DFT results

Compound, Symmetry, Method, Result
Pt-Cu-Au compound Pt6Cu5Au, "Immm, orthorhombic", DFT (r2SCAN), product of resistivity and electron mean free path along the least favourable axis 9.94 ×10⁻¹⁶ Ω m²
Ba2CdThS5, Cmc21, r2SCAN+rVV10, main component V_zz of the EFG tensor at Cd 15.1 ×10²¹ V/m²; η of the EFG at Cd 0.43; main component V_zz of the EFG tensor at Th 15.9 ×10²¹ V/m²; η of the EFG at Th 0.57; Th quadrupolar coupling magnitude 1199 MHz; maximum thorium nuclear quadrupole resonance (NQR) frequency 341 MHz